crystal  space group  case  theory  remark  result
Ag3 Ga2 In1 Se6  I-4  vacancy on the Se sublattice (V_{Se}), site 8g at 0.23 0.26 0.12, in the growth that favours it most  r2SCAN+rVV10 with HSE06 band edges  further charges may be stable  E_form at the VBM (q = +2) 1.21 eV; E_form at the VBM (q = 0) 1.55 eV; E_form at the VBM (q = -1) 2.76 eV; E_form at the VBM (q = -2) 4.32 eV
Ag2 Cd1 S2 Se2 Sn1  Fmm2  Sb-for-Sn substitution (Sb_{Sn})  r2SCAN+rVV10 with HSE06 band edges  -  ZPL (h⁺ capture at q = 0) 0.66 eV; d_FC (hole capture, initial charge state 0) 0.26 eV; average phonon energy for hole capture in charge state 0 26 meV; HR factor S, lower limit (h⁺ capture, charge state 0) 9.8; classical barrier height E_b for nonradiative h⁺ capture at q = 0 0.16 eV; PL peak position for radiative hole capture by the 0 charge state 0.41 eV
cadmium(II) sulfate (110)  Cmcm  top layer a half layer of Cd, then O, from the bulk band edges  r²SCAN  -  ionization energy 7.14 eV
Lu2 O7 Ta2 (100)  Fd-3m  top layer 5 O, then O and, on the other side, top layer O, then Lu2Ta2  r²SCAN  -  mean tensile surface stress averaged over in-plane directions -0.7 N/m
F1 O17 Pr5 Se3 Si2  P-1  Mg-for-Pr substitution (Mg_{Pr}), site 2i at 0.31 0.92 0.14  r2SCAN with HSE06 band edges  -  number of unpaired non-4f electrons (q = +3) 0.00; number of unpaired non-4f electrons (q = 0) 1; number of unpaired non-4f electrons (q = -1) 0.00
Ba2 Cu3 P4 (010)  Ibam  top layer Ba, then P and, on the other side, top layer Cu, then Ba  r²SCAN  -  mean specific surface energy 0.61 J m-2; mean tensile surface stress averaged over in-plane directions 0.5 N/m
η-Ta2N3  -  dilute O-for-N substitution (O_{N})  r²SCAN  Another defect let the crystal relax to a form that is 3 meV per atom lower, so the crystal may be unstable, though in a metal so small a gain may come from the sampling of k-points  E_sol at the solubility limit -0.02 eV; solute-induced volume change 0.5 Å³ per solute atom
Ba2 F1 In1 O3  P4/nmm  antisite In on the Ba sublattice (In_{Ba}), site 2c at 0.25 0.25 0.38  r2SCAN with HSE06 band edges  further charges may be stable  transition level ε(+1/-1) measured from the VBM 2.15 eV; transition level ε(+1/-1) measured down from the CBM 1.47 eV
BaTe4O9  C2/c  F on O's site, site 8f at 0.01 0.5 0.06  HSE06  further charges may be stable  transition level ε(+1/-1) measured from the VBM 2.77 eV; transition level ε(+1/-1) measured down from the CBM 1.53 eV
Li3 O6 Sb1 Zn2  C2/m  Al-for-Zn substitution (Al_{Zn})  r2SCAN with HSE06 band edges  further charges may be stable  unpaired electron number in the q = +1 state 0.00; unpaired electron number in the q = 0 state 1
Al2 Si1 Te1  I-42d  antisite Te on the Al sublattice (Te_{Al}), in the growth that favours it most  r2SCAN+rVV10 with HSE06 band edges  -  E_form at the VBM (q = +2) 2.14 eV; E_form at the VBM (q = +1) 2.09 eV; E_form at the VBM (q = 0) 2.41 eV; E_form at the VBM (q = -1) 3.30 eV
C1 Hf2 N4  P-3m1  neutral vacancy on the Hf sublattice (V_{Hf}), Hf-rich  r²SCAN  -  total moment difference (final − initial) 0.0 μ_B
AgGa(S0.375Se0.625)2  I-42d  chemically disordered alloy  r²SCAN  -  E_mix 5.0 meV/atom; regular-solution interaction parameter 0.042 eV per shared site; density ρ 5.30 g/cm^3; volume expansion relative to Vegard's rule -0.2 %
La2W2O9  P-1  Cl on O's site, site 2i at 0.23 0.82 0.09  r2SCAN with HSE06 band edges  further charges may be stable  transition level ε(+1/0) measured from the VBM 3.57 eV; transition level ε(+1/0) measured down from the CBM 0.92 eV
Sr0.75Ba0.25WO4  I41/a  random alloy  HSE06  -  calculated electronic band gap 6.14 eV
ordered ZrSe0.5S1.5 (40-1)  C2/m  top layer Se, then S, Zr and S  r2SCAN+rVV10  -  surface relaxation Δz of the outer Se atoms (relative to the slab center, outward positive) -0.17 Å